Simulation summary

LDA predicts that Pd substituting for Al in NiAs-type AlP (P63/mmc) (1 in 24) has a density of states within about 0.4 eV of the Fermi energy of 0.197 states/eV per atom.
v2-sregTM predicts that the (110) surface plane of AlInTi2 (P4/mmm) (8.1 Å film) has a density of states within about 0.2 eV of the Fermi energy of 1.035 states/eV per atom.
PBEsol predicts that the (110) surface of Ti2NbCN2 (I4mm) (8.6 Å film) has a surface energy per unit area of 1.63 J m-2.
r2SCAN gives the (010) surface plane of CuAgO2 (P21/c) (4.9 Å film) an average nearest-neighbor distance of 1.883 Å, an extent of the slab's atomic coordinates along the surface normal of 3.586 Å and a smallest interatomic separation of 1.778 Å.
PBEsol gives Ni4Pd3Fe (I4/mmm) a magnetization M of 0.81 μ_B/atom.
HSE06 predicts that GeSi4 (I41/amd) has a calculated band gap of 1.07 eV. As measured, Si0.8Ge0.2 (alloy, amorphous) has an optical gap of 1.62 eV (film, hydrogenated (a-Si1-xGex:H), glow discharge).
HSE06 predicts that Zn2PdTa (P4/mmm) has a calculated band gap of 0.00 eV.
LDA gives the (100) surface plane of CoHfSi (P4/nmm) (5.5 Å film) a density of states within about 0.2 eV of the Fermi energy of 1.038 states/eV per atom.
HSE06 gives a nanosheet of Si2Te3 (P-31m) (2 layers) a calculated band gap of 0.00 eV. Experimentally, bulk Si2Te3 (hexagonal, P-31c) has a band gap of 1.89 eV.
PBEsol+SOC gives InAl2AsSb2 (Imm2) (remark: doubtful: it includes the strain energy of another functional's geometry) a heat of formation of -0.17 eV per atom.
HISS predicts that TiZnO3 (Cmc21) has a calculated band gap of 4.86 eV. In experiments on TiZnO3 (R-3), the band gap is 3.06 eV.
r2SCAN gives C-site Sn (SnC) in Ge6Si3C (I-4m2) (1 in 5) a substitution energy E_sub of -2.93 eV.